Crystal	Space group	Theory	Result
La8CuIn2	C2/m	DFT (r2SCAN)	n(La 5d) per atom summed over filled states 2.3; occupied La 5d band centre relative to E_F -1.24 eV; n(La 4f) per atom summed over filled states 0.1; occupied La 4f band centre relative to E_F -0.85 eV; n(Cu 3d) per atom summed over filled states 9.6; occupied Cu 3d band centre relative to E_F -3.28 eV
CoFeCrO4	P4_122	r2SCAN+U	n(O 2p) per atom summed over filled states 5.2; O 2p-band center vs. VBM (occupied states) -3.81 eV
SrSeF	Immm	DFT (r2SCAN)	n(Se 4p) per atom summed over filled states 4.6; occupied Se 4p band centre relative to E_F -2.76 eV; n(F 2p) per atom summed over filled states 5.8; occupied F 2p band centre relative to E_F -5.89 eV
C6H10FNO4	P-1	r2SCAN+rVV10	n(C 2p) per atom summed over filled states 2.5; C 2p-band center vs. VBM (occupied states) -4.74 eV; n(H 1s) per atom summed over filled states 0.6; H 1s-band center vs. VBM (occupied states) -4.98 eV; n(O 2p) per atom summed over filled states 4.6; O 2p-band center vs. VBM (occupied states) -3.12 eV
Cs4TeClF	P2_1/m	r2SCAN+rVV10	n(Cs 5p) per atom summed over filled states 5.9; Cs 5p-band center vs. VBM (occupied states) -8.74 eV; n(Te 5s) per atom summed over filled states 1.8; Te 5s-band center vs. VBM (occupied states) -8.81 eV; n(Te 5p) per atom summed over filled states 5.4; Te 5p-band center vs. VBM (occupied states) -0.34 eV
Mg2PdPt3Si4	P-4m2	DFT (r2SCAN)	n(Pd 4d) per atom summed over filled states 9.3; occupied Pd 4d band centre relative to E_F -4.52 eV; n(Pt 5d) per atom summed over filled states 9.0; occupied Pt 5d band centre relative to E_F -4.85 eV; n(Si 3p) per atom summed over filled states 3.1; occupied Si 3p band centre relative to E_F -4.57 eV
Zr2Ru3Ga2	C2/m	DFT (r2SCAN)	n(Ga 4p) per atom summed over filled states 2.2; occupied Ga 4p band centre relative to E_F -3.41 eV
yttrium tritelluride (YTe3)	Cmcm	r2SCAN+rVV10	n(Y 4d) per atom summed over filled states 2.0; n(Te 5s) per atom summed over filled states 1.8; occupied Te 5s band centre relative to E_F -11.16 eV; n(Te 5p) per atom summed over filled states 4.3; occupied Te 5p band centre relative to E_F -2.79 eV
SrMgPt2Ge2	P-3m1	DFT (r2SCAN)	n(Pt 5d) per atom summed over filled states 9.2; occupied Pt 5d band centre relative to E_F -3.59 eV; n(Ge 4s) per atom summed over filled states 1.6; occupied Ge 4s band centre relative to E_F -9.00 eV; n(Ge 4p) per atom summed over filled states 3.3; occupied Ge 4p band centre relative to E_F -3.42 eV
C5H8ClN5O6	P-1	r2SCAN+rVV10	n(N 2p) per atom summed over filled states 3.6; N 2p-band center vs. VBM (occupied states) -6.37 eV; n(Cl 3p) per atom summed over filled states 1.4; Cl 3p-band center vs. VBM (occupied states) -9.02 eV
C15H15NO6S	P-1	r2SCAN+rVV10	n(N 2p) per atom summed over filled states 3.7; N 2p-band center vs. VBM (occupied states) -5.44 eV; n(S 3p) per atom summed over filled states 1.5; S 3p-band center vs. VBM (occupied states) -7.14 eV
VPd5	Cmmm	DFT (r2SCAN)	n(V 3d) per atom summed over filled states 3.6; occupied V 3d band centre relative to E_F -2.02 eV; n(Pd 4d) per atom summed over filled states 9.3; occupied Pd 4d band centre relative to E_F -2.90 eV